DFT results

formula & symmetry & theory & D_calc [g cm⁻³] & decomposition energy (negative if stable) [meV per atom] & cohesion energy [eV/atom] & experimental value \\
\hline
LaO(O2) & #63 & r²SCAN & 5.76 & 59 & 5.42 & - \\
Bi2S3 & #12 & r²SCAN+rVV10 & 6.69 & 68 & 3.25 & Bi2S3 (Pnma): cohesive energy 1393.7 kJ/mol (298.15 K, enthalpy of atomisation at 298 K); Bi2S3 (bismuthinite, Pnma): density 6.808 g/cm³ (299 K, X-ray cell volume) \\